Calculations on the (110) surface of half-Heusler LuNiSb in F-43m (6.6 Å film) with PBEsol yield a calculated band gap of 0.00 eV.

Calculations on a (100) slab of CdAl2 intermetallic in Immm (d_slab = 7.2 Å) with PBEsol yield a surface energy of 0.84 J/m2.

As measured, SiO2 (phase not stated) has a mean surface energy of 0.307 J/m² (silica). Calculations on a (100) slab of stishovite (SiO2) (d_slab = 10.5 Å) with SevenNet-l3i5+D3(BJ) (machine-learned potential) yield a surface energy of 1.54 J/m2.

With HSE06@PBE, we obtain for Vac_S^{0} (next to 1 Pt and 2 Sn) in SnPtS2Se2 in Pm (supercell of 24 atoms) a calculated widest gap near the Fermi level of 1.294 eV and a calculated gap between filled and empty levels of 1.294 eV.

Calculations on a free-standing 2D crystal of zirconium tin sulfide ZrSnS4 in P2/m (thickness 1 layer) with HSE06 yield a calculated smallest direct gap of 1.837 eV.

Calculations on SnSi2GeO8 in P-1 with r²SCAN yield a density of 5.669 g/cm³, a mean distance to the nearest neighbour of 1.806 Å, a lattice constant a of 4.414 Å, a lattice constant b of 5.197 Å, a lattice constant c of 5.199 Å and a mean distance from Ge to its 6 nearest neighbours of 1.900 Å.

Calculations on a (110)-oriented Na3Cl2Br surface in I4/mmm (d_slab = 8.6 Å) with r²SCAN yield an ionization energy of 6.84 eV.

Calculations on Vac_Zr^{0} in zirconium titanium carbide ZrTi2C3 in P-3m1 (24-atom host supercell, chemical potentials taken from the elemental phases) with PBE yield a formation energy of 8.47 eV.

With LDA, we obtain for O substituting for N (site 2 of 2) in β-Si3N4 in P63/m (1 in 16) (remark: doubtful) a net spin moment of the cell of 0.033 μB and a largest spin moment on one atom of 0.003 μB.

With PET-OMat-S (machine-learned potential), we obtain for PbSn2SSe2 in P-3m1 a bulk modulus of 49 GPa.

Calculations on Sn_Bi (site 2 of 3) in trigonal PtBi2 in P31m (on 1 of 18 sublattice sites) with SevenNet-0 (machine-learned potential) yield a substitution energy of -0.35 eV.

Calculations on a sheet of Al3BN4 with TPSS yield a calculated band gap of 3.13 eV.

Calculations on a (11-20) slab of CoAl intermetallic in P-6m2 (d_slab = 4.1 Å) with PBEsol yield a work function of 4.21 eV.

Measurements on HgSe (F-43m) find a band gap of 0.0 eV (zero-gap material). With PBEsol0, we obtain for zinc-blende HgSe a calculated band gap of 0.82 eV.

Calculations on W_Mo (site 3 of 3) in titanium molybdenum aluminum carbide Ti3Mo3Al2C4 in P3m1 (on 1 of 12 sublattice sites) with PBE yield a density of states within about 0.4 eV of the Fermi level of 0.424 states/eV per atom.

Calculations on a free-standing 2D crystal of Sb2Se2Te in R3m (number of layers: 2) with HSE06@PBE (remark: doubtful) yield an electron affinity of 4.05 eV.